When Cr on Ga's site in luzonite Ga3AlAs4 in P-43m (an ordered alloy) is calculated with DD-RSH-CAM, the shortest Cr–As bond length, q = +1 is 2.47 angstrom, the off-centre displacement of the Cr atom at charge +1 is 0.03 angstrom, the shortest Cr–As bond length, q = 0 is 2.48 angstrom, the off-centre displacement of the Cr atom at charge 0 is 0.14 angstrom, the shortest Cr–As bond length, q = -1 is 2.52 angstrom and the off-centre displacement of the Cr atom at charge -1 is 0.00 angstrom.